First-principles data

crystal; symmetry; theory; volume per atom [Å3/atom]
Y2FeAlC; P4/mmm; DFT-r2SCAN; 18.8
FeRh5Al4; No. 123; DFT-r2SCAN; 13.2